r²SCAN+rVV10 predicts that a shorted capacitor of wurtzite Al0.86B0.14N (0001) between MoSi2(110) electrodes (8 cation planes thick, ordered alloy with zigzag chains of the rarer cation, tetragonal MoSi2 strained to fit the film, abrupt single-domain model, at the interface that the polarization points away from) (remark: not checked against measurements; an electrode reconstructed) has an area-normalised count of contacts from film nitrogen to electrode silicon of 7.2 per nm², a shortest distance from a film nitrogen atom to an electrode silicon atom of 1.83 Å, an average N–Si contact length (N in the film, Si in the electrode) of 1.93 Å, an area-normalised count of contacts from film nitrogen to electrode molybdenum of 9.0 per nm², a shortest distance from a film nitrogen atom to an electrode molybdenum atom of 2.30 Å and an average N–Mo contact length (N in the film, Mo in the electrode) of 2.46 Å.